Sc-Ag-Ga compound Sc2AgGa2 (#12), Ti at the Sc position (Ti_Sc) (next to 4 Ag and 6 Ga), 1/12 substitution
functional: r2SCAN
substitution energy: 0.98 eV

YSc2Al3N6 (P-3m1)
functional: r2SCAN
calculated widest gap near the Fermi level: 0.403 eV
calculated gap between filled and empty levels: 0.403 eV

ordered Cs0.5Li0.5Cl (#129)
functional: PET-OMAD-S (machine-learned potential)
volume: 27.4 Å³/atom

Cs4FeO3 (P-1), Ga substituting for Fe, 1 in 4
functional: RS-DDH
remark: doubtful: the moment doesn't fit the electron count, so bands are partly filled on this k-mesh
calculated widest gap near the Fermi level: 1.312 eV
calculated gap between filled and empty levels: 0.000 eV
net spin moment of the cell: 12 μB
largest spin moment on one atom: 3.564 μB

copper molybdenum oxide Cu3Mo2O9 (#2), Cr at the Mo position (Cr_Mo) (site 2 of 2), 1/4 substitution
functional: LDA+U
net spin moment of the cell: 4.003 μB
largest spin moment on one atom: 0.633 μB

barium chromium sulfide BaCrS3 (#194)
functional: OFR2
density of states within about 0.4 eV of the Fermi level: 0.626 states/eV per atom
spin polarisation near the Fermi level: 51.46 %
largest spin moment on one atom: 1.952 μB

Pd6TeS5 (#155)
functional: MS-PBEl
density of states within about 0.4 eV of the Fermi level: 0.559 states/eV per atom

Zr3Nb5C4N4 (#1), neutral N vacancy (V_N) (site 1 of 4), periodic cell with 32 atoms
functional: r2SCAN
density of states within about 0.4 eV of the Fermi level: 0.324 states/eV per atom